Calculated properties

- monoclinic Ca₄H₆BrCl (space group C2/m, no. 12), +1.5% (010) biaxial strain, out-of-plane dimension fixed: r²SCAN (remark: without LO-TO splitting) top optical phonon 1134 cm⁻¹
- monoclinic Se₂S (space group C2, no. 5), biaxial ε_∥ = -1.2%, (010) plane: r2SCAN+D3(BJ) lattice constant c 4.750 Å, density 4.042 g/cm³, mean distance to the nearest neighbour 2.224 Å, shortest distance from Se to its first shell of neighbours 2.224 Å, longest distance from Se to its first shell of neighbours 2.377 Å, strain normal to the (010) plane 1.535 %